rev-vdW-DF2 gives solid In(C4H10NO)(Me)2 (C4H10NO has SMILES CNCCC[O-]) (molecular crystal, space group P21, 2 formula units per primitive cell, hypothetical packing copied from the Ga analogue) (remark: the real compound may be bridged, and far less volatile) an intermolecular d_min(In···C) of 4.18 Å.